{"compound": "hexagonal Mn3Ge", "space_group": "P63/mmc, no. 194", "observed": "ordered moment = 2.4 μB (D0_19, for Mn, 77 K, composition Mn3.4Ge)", "method": "HSE06+D3", "spin moment of Mn [μB]": 4.21}
{"compound": "cubic KTaO3", "observed": "Debye temperature = 594 K (cubic perovskite, from elastic constants)", "method": "r2SCANh", "Debye temperature [K]": 630}